Computed values

interstitial H near the interface of amorphous ZrO2 on amorphous Al2O3, 1.7 Å into the amorphous Al2O3 from interface 1, bonded to 1 O at charge +1, bonded to 1 Al at charge -1 by TASK (remark: one site in one model; the same calculation in HSE06 missed its lab check) -> (+1/-1) charge transition level above the VBM of amorphous ZrO<sub>2</sub> 3.47 eV